Simulation summary

According to optB88-vdW on rev-vdW-DF2 geometries, an ordered monolayer of the thiol C12H26S (R-SH → RS* + ½ H2, R = dodecyl) on bare Cu(100) (3.94 molecules per nm², 1 per cell) (remark: not checked against measurements; without the metal adatoms that real thiolates bind) has a SAM formation energy per molecule vs the unfunctionalized surface and gas-phase precursor (negative if exothermic) of -2.76 eV.
At the r2SCAN+rVV10 on rev-vdW-DF2 geometries level, an ordered monolayer of the thiol C8H18S (R-SH → RS* + H*, R = octyl, H* on a surface anion) on bare monoclinic HfO2(001) substrate (3.79 molecules per nm², 1 per cell) (remark: not checked against measurements) shows a SAM formation energy per molecule vs the unfunctionalized surface and gas-phase precursor (negative if exothermic) of -2.41 eV.
According to r2SCAN+rVV10 on rev-vdW-DF2 geometries, an ordered monolayer of the carboxylic acid C11H5F17O2 (R-COOH → RCOO* + H*, R = 1H,1H,2H,2H-perfluorodecyl, H* on a surface anion) on bare monoclinic WO3(001) substrate (3.69 molecules per nm², 2 per cell) (remark: not checked against measurements; protons moved, so the layer isn't quite the equation's product) has a SAM formation energy per molecule vs the unfunctionalized surface and gas-phase precursor (negative if exothermic) of -2.26 eV.
According to r2SCAN+rVV10 on rev-vdW-DF2 geometries, an ordered monolayer of the amine C4H11N (R-NH2 → RNH2*, R = butyl) on adsorbate-free anatase TiO2(101) (2.58 molecules per nm², 1 per cell) (remark: not checked against measurements) has a SAM formation energy per molecule vs the unfunctionalized surface and gas-phase precursor (negative if exothermic) of -1.63 eV.
According to optB88-vdW on rev-vdW-DF2 geometries, an ordered monolayer of the phosphonic acid C4H11O3P (R-PO(OH)2 → RPO3* + H2, R = butyl) on bare Mo(110) (3.58 molecules per nm², 1 per cell) (remark: not checked against measurements) has a SAM formation energy per molecule vs the unfunctionalized surface and gas-phase precursor (negative if exothermic) of -3.85 eV.
According to optB88-vdW on rev-vdW-DF2 geometries, an ordered monolayer of the phosphonic acid C10H6F17O3P (R-PO(OH)2 → RPO3H* + ½ H2, R = 1H,1H,2H,2H-perfluorodecyl) on Au(111) (clean surface) (2.75 molecules per nm², 1 per cell) (remark: not checked against measurements; without the herringbone reconstruction) has a SAM formation energy per molecule vs the unfunctionalized surface and gas-phase precursor (negative if exothermic) of -1.59 eV.
According to rev-vdW-DF2, an ordered monolayer of the carboxylic acid C3H6O2 (R-COOH → RCOO* + ½ H2, R = ethyl) on W(110) (clean surface) (4.72 molecules per nm², 1 per cell) (remark: not checked against measurements) has a SAM formation energy per molecule vs the unfunctionalized surface and gas-phase precursor (negative if exothermic) of -2.30 eV, an areal reaction energy ΔE/A (uncoated surface and gas as reference, ΔE < 0 favorable) of -10.9 eV/nm² and a bare-surface work function Φ0 of 5.10 eV.
According to r2SCAN+rVV10 on rev-vdW-DF2 geometries, an ordered monolayer of the phosphonic acid C2H7O3P (R-PO(OH)2 → RPO3H* + ½ H2, R = ethyl) on Ru(0001) (clean surface) (3.97 molecules per nm², 1 per cell) (remark: not checked against measurements) has a SAM formation energy per molecule vs the unfunctionalized surface and gas-phase precursor (negative if exothermic) of -2.46 eV and a bare-surface work function Φ0 of 5.17 eV.
According to rev-vdW-DF2, an ordered monolayer of the silanetriol C11H26O4Si (O-H* + R-Si(OH)3 → O-Si(OH)2R* + H2O, R = 11-hydroxyundecyl) on α-cristobalite SiO2(101) with 4.9 single silanols per nm² (2.45 molecules per nm², 1 per cell) (remark: not checked against measurements; the silanes aren't cross-linked) has a SAM formation energy per molecule vs the unfunctionalized surface and gas-phase precursor (negative if exothermic) of -1.63 eV and an areal reaction energy ΔE/A (uncoated surface and gas as reference, ΔE < 0 favorable) of -4.0 eV/nm².
According to BEEF-vdW on rev-vdW-DF2 geometries, an ordered monolayer of the phosphonic acid C12H27O3P (R-PO(OH)2 → RPO3H* + ½ H2, R = dodecyl) on Co(0001) (clean surface) (4.76 molecules per nm², 1 per cell) (remark: not checked against measurements) has a SAM formation energy per molecule vs the unfunctionalized surface and gas-phase precursor (negative if exothermic) of -1.60 eV and a bare-surface work function Φ0 of 5.14 eV.
At the optB88-vdW on rev-vdW-DF2 geometries level, an ordered monolayer of the phosphonic acid C12H27O3P (R-PO(OH)2 → RPO3H* + ½ H2, R = dodecyl) on Ag(111) (clean surface) (3.97 molecules per nm², 2 per cell) (remark: not checked against measurements) shows a SAM formation energy per molecule vs the unfunctionalized surface and gas-phase precursor (negative if exothermic) of -2.56 eV.
According to rev-vdW-DF2, an ordered monolayer of the aminosilane C6H17NSi (O-H* + R-SiMe2(NMe2) → O-SiMe2R* + HNMe2, R = ethyl) on hydroxylated α-Al2O3(0001), with 15.3 bridging OH per nm² (3.41 molecules per nm², 2 per cell) (remark: not checked against measurements) has a SAM formation energy per molecule vs the unfunctionalized surface and gas-phase precursor (negative if exothermic) of 0.23 eV and an areal reaction energy ΔE/A (uncoated surface and gas as reference, ΔE < 0 favorable) of 0.8 eV/nm².